DD-PBE0 on HSE06 geometries gives the v_Al–H_i pair in sapphire (alumina) (charge -1, spin 1/2, about C1 symmetry, nucleus: Al with 6 O at 1.85 to 1.97 Å, 3.99 Å from the atom with the most spin) a ²⁷Al quadrupolar coupling constant of 2.69 MHz and an atomic spin population (Voronoi partitioning) of 0.005 electrons.
r2SCAN on HSE06 geometries gives the C_N defect in wurtzite aluminum nitride (charge +1, spin 1, about C1 symmetry, nucleus: Al with 3 N at 1.86 to 1.89 Å and 1 C at 1.97 Å, 1.97 Å from the atom with the most spin) (remark: the sign means little, as η is near 1) a ²⁷Al quadrupolar coupling constant of -2.85 MHz.